Simulation summary

## Ca₃In (space group Fm-3m), under biaxial strain of +1.5% in the (111) plane
r2SCAN results
volume: 33.3 Å³ per atom

## Hf₃TiO₈ (space group P2/m), under biaxial strain of -0.5% in the (100) plane
MACE-MPA-0 (machine-learned potential) results
volume: 12.2 Å³ per atom